First-principles data

DFT (r2SCAN) predicts that a neutral Ag-site vacancy (11-fold site) in Ag5F8In in I-4 (cell size N_atoms = 28) has a total spin magnetic moment of the cell of 1 μB and a maximum spin magnetic moment on a single atom of 0.461 μB. hybrid DFT (HSE06) predicts that Ir2Ni(010) surface in Immm (film thickness 12.9 Å) has a density of states N(E) averaged over approximately E_F ± 0.2 eV of 0.767 states/eV per atom. DFT (r2SCAN) predicts that Ba3O8Sr3Zr in C2/m has a hole eff. mass (directional harmonic avg.) of 0.912 m_e, an arithmetic mean of the Voigt and Reuss shear moduli of 47.69 GPa, a Young's modulus E in the Hill approximation of 120.6 GPa, a Poisson's ratio (Voigt–Reuss–Hill average) of 0.264, an isotropic aggregate V_P of 5.378 km s⁻¹ and a v_t (polycrystal) of 3.044 km s⁻¹. r2SCAN+SOC gives CuPtZn3(001) surface in C2/c (film thickness 6.5 Å) (remark: doubtful: it includes the strain energy of another functional's geometry) a surface energy σ of 1.1 J/m2. MACE-MPA-0 (machine-learned potential) predicts that La8Zn in I4/mmm has a softest optical mode frequency at q = 0 (negative if unstable) of 38.83 1/cm. DFT (r2SCAN) predicts that the (100) surface of V5Mo in Cmmm (8.5 Å film) has a surface energy σ of 2.7 J/m2. DFT (r2SCAN) predicts that CdNaPS4(100) surface in I-4 (film thickness 9.6 Å) (remark: doubtful: it includes the strain energy of another functional's geometry) has a surface energy σ of 0.2 J/m2. r2SCAN+SOC gives a neutral S-site vacancy in As2S2Ti7 in Imm2 (cell size N_atoms = 33) a density of states N(E) averaged over approximately E_F ± 0.4 eV of 0.721 states/eV per atom. r2SCAN+rVV10 gives a vanadium-for-Ge substitution in stannite-type copper zinc germanium sulfide (sublattice concentration 1/4) a total spin magnetic moment of the cell of 1 μB and a maximum spin magnetic moment on a single atom of 1.230 μB. r2SCAN+SOC gives AgBiIn(001) surface in Immm (film thickness 17.6 Å) (remark: doubtful: it includes the strain energy of another functional's geometry) a surface energy σ of 0.5 J/m2. MACE-MPA-0 (machine-learned potential) gives BaTaSbO6 in P312 a formation energy per atom of -2.6 eV per atom. DFT (r2SCAN) gives a Ru-for-Al substitution in rhombohedral perovskite lanthanum aluminate (25% Ru substitution) a cell parameter a of 5.424 Å, a lattice constant c of 13.34 Å, a doped-site bond distance d_avg, averaged over the 6 nearest neighbours of 2.033 Å and a volume change per atom of 3.905 %.